Computed values

According to r2SCAN+U, Ca5Cr3O12 (Pnma) has a Fermi-level density of states of 0.27 per eV per atom.

According to r²SCAN, V3Ni6Ga (P21/m) has a Fermi-level density of states of 0.79 per eV per atom.

According to r²SCAN, YRhIrB2 (I-4m2) has a Fermi-level density of states of 0.25 per eV per atom.

According to r²SCAN, NiRhIrPd (P4mm) has a Fermi-level density of states of 1.01 per eV per atom.

According to r²SCAN, TaPdPtCu (I-4m2) has a Fermi-level density of states of 0.37 per eV per atom.

According to r²SCAN, Ag2Zn (I4/mmm) has a Fermi-level density of states of 0.28 per eV per atom.

At the r²SCAN level, rock-salt titanium monocarbide shows a Fermi-level density of states of 0.12 per eV per atom.

At the r²SCAN level, Mg3Ga2 (Immm) shows a Fermi-level density of states of 0.29 per eV per atom.

At the r²SCAN level, BaMgGa2 (P21/m) shows a Fermi-level density of states of 0.38 per eV per atom.

According to r²SCAN, CsCl-type PuRu has a Fermi-level density of states of 1.53 per eV per atom.

According to r²SCAN, CoIn3 (P42/mnm) has a Fermi-level density of states of 0.23 per eV per atom.

At the r²SCAN level, BaMg2Au2Ga2 (R-3m) shows a Fermi-level density of states of 0.58 per eV per atom.

At the r²SCAN level, Y5RhPd4 (P4/mmm) shows a Fermi-level density of states of 0.57 per eV per atom.

According to r2SCAN+rVV10, La3BiTe2 (P-3m1) has a Fermi-level density of states of 0.53 per eV per atom.

At the r²SCAN level, HoCu4Au (F-43m) shows a Fermi-level density of states of 0.53 per eV per atom.

According to r²SCAN, RhAuAl2 (P4/mmm) has a Fermi-level density of states of 0.35 per eV per atom.

At the r²SCAN level, IrSn4 (Ccce) shows a Fermi-level density of states of 0.33 per eV per atom.

According to r²SCAN, Mg2Co5GeB2 (P4/mbm) has a Fermi-level density of states of 0.26 per eV per atom.

According to r²SCAN, BaAg4In6 (P-6m2) has a Fermi-level density of states of 0.35 per eV per atom.

According to r²SCAN, Ba4Au3 (R-3m) has a Fermi-level density of states of 0.74 per eV per atom.

According to r²SCAN, LaRh2B2N (I4/mmm) has a Fermi-level density of states of 0.15 per eV per atom.

According to r2SCAN+U, Sr5Ca3Mn7FeO24 (Cm) has a Fermi-level density of states of 0.056 per eV per atom.

According to r²SCAN, Hf2FeCo (P4/mmm) has a Fermi-level density of states of 0.42 per eV per atom.

At the r2SCAN+rVV10 level, Y4SbAs2Se (P2/m) shows a Fermi-level density of states of 0.22 per eV per atom.